At the r2SCAN+rVV10 level, a surface O atom (bonded to 4 Al; 2.2 Å below the surface's top heavy atom; one of 21 alike) of hydroxylated α-Al2O3(0001), with 15.3 bridging OH per nm² shows a smallest bond length d(O–Al) of 1.85 Å and a largest bond length d(O–Al) of 1.97 Å.